Computed values

[r²SCAN] MgPt8 (I4/mmm): formation enthalpy = -0.29 eV atom⁻¹